Simulation summary

## Rb3Sc2Cl9 (space group R-3c), (01-12) surface plane, terminated by half a plane of Cl, with Rb beneath, from the bulk band edges
HSE06 hybrid DFT results
E_vac − E_VBM: 8.22 eV

## monoclinic indium niobate, (001) surface plane, O-terminated, with O and InNb beneath
r2SCAN meta-GGA results
outward relaxation of surface O atoms relative to the slab center: -0.12 angstrom

## Mg2Ni3Ga (space group R-3m), (01-12) surface plane, Mg-terminated, with 2 Ni beneath
r2SCAN meta-GGA results
work function φ: 3.63 eV

## fluorite-type cobalt disilicide (space group Fm-3m), vacancy-assisted diffusion of substitutional Mo on Co sites
r2SCAN meta-GGA results
ΔEm for 3D migration: 2.65 eV
energy at the top of the highest solute-atom jump: 2.33 eV